First-principles data

Within GW (G0W0 from r2SCAN), chalcopyrite ZnSnP2 is found to have a computed maximum gap around the Fermi energy of 1.497 eV and a computed ε(lowest unoccupied) − ε(highest occupied) of 1.497 eV. In the lab, it shows a band gap of 1.66 eV (298 K, direct).
Within PBEsol, Zn3SeTe2 (#9) (remark: without LO-TO splitting) is found to have an ω_max(Γ) of 210 1/cm.